Computed values

r2SCAN on r2SCAN+rVV10 geometries gives a surface W atom (bonded to 10 W, and to F of the adsorbate; level with the adsorbate-free surface's top heavy atom; one of 4 alike) beside the adsorbed product of the step WF6 → WF5* + F* on clean W(110) surface (coverage 0.88 × 10¹⁴ cm⁻²) (remark: the product may have lower forms) a Bader charge of W (ground state) of 0.25 e, a Bader charge of W (with the core hole, counting its charge) of -0.28 e and a range of the initial-state W 4f7/2 shifts over the like atoms (highest less lowest) of 0.08 eV.